DFT results

With PBEsol+DMFT, we obtain for FeIrCo4 (1 1 0) (space group Pmmm) (thickness t = 6.2 Å) (remark: not the ground state) a largest lasting moment of a d shell in the paramagnet of 2.347 μB and a largest instantaneous moment of a d shell of 2.678 μB.

With PBEsol+DMFT, we obtain for NbVSb4 (0 1 0) (space group Cm) (thickness t = 3.6 Å) a largest lasting moment of a d shell in the paramagnet of 2.026 μB and a largest instantaneous moment of a d shell of 2.655 μB.